Task: estimate the HSE06 on r²SCAN geometries result for an O atom (bonded to 1 In and 3 Ga; 3.15 Å from the defect) at an O vacancy holding one H (charge +1; as H on metal; the missing O was bonded to 2 In, 1 Ga and 1 Zn; nearest metals In at 2.0 Å, Zn at 2.1 Å, Ga at 2.2 Å, In at 2.8 Å and Zn at 3.2 Å) in amorphous InGaZnO4 (remark: such values missed their lab check; a learned potential made the glass).
Answer: quadrupole coupling C_Q of ¹⁷O -2.88 MHz